With r2SCAN+U, we obtain for BaSr7Mn3Ti5O24 (space group Cm) a magnetic moment of 0.0 μB/atom.

With r²SCAN, we obtain for CoPd4Ag (space group P4/mmm) a magnetic moment of 0.0 μB/atom.

With r²SCAN, we obtain for CoNi2Pd (space group R3m) a magnetic moment of 0.9 μB/atom.

With r2SCAN+U, we obtain for Cs2AgCeCl6 (space group Fm-3m) a magnetic moment of 0.1 μB/atom.

With r2SCAN+rVV10, we obtain for Cs4PtP2 (space group R-3m) a magnetic moment of 0.0 μB/atom.

Calculations on La3Cu (space group Pnma) with r²SCAN yield a magnetic moment of 0.1 μB/atom.

With r2SCAN+rVV10, we obtain for Cs4KPu3Cl12 (space group Im-3m) a magnetic moment of 0.8 μB/atom.

With r2SCAN+rVV10, we obtain for Y3ScSb2 (space group Ibam) a magnetic moment of 0.1 μB/atom.

Calculations on NaFe(SeO3)2 (space group Pnma) with r2SCAN+U yield a magnetic moment of 0.0 μB/atom.

With r²SCAN, we obtain for Np2PH2Se (space group P-3m1) a magnetic moment of 1.2 μB/atom.

Calculations on Eu3(SeO3)2Cl2 (space group C2) with r²SCAN yield a magnetic moment of 1.6 μB/atom.

Calculations on Co2VTe6 (space group C2/m) with r2SCAN+rVV10 yield a magnetic moment of 0.0 μB/atom.

Calculations on Hg2In3TiCl6 (space group C2/m) with r2SCAN+U+rVV10 yield a magnetic moment of 0.1 μB/atom.

With r²SCAN, we obtain for Zr2CrRh (space group P4/mmm) a magnetic moment of 0.0 μB/atom.

Calculations on Sc3FePd12 (space group P4/mmm) with r²SCAN yield a magnetic moment of 0.0 μB/atom.

With r2SCAN+U+rVV10, we obtain for NaMnBr4 (space group C2/c) a magnetic moment of 0.0 μB/atom.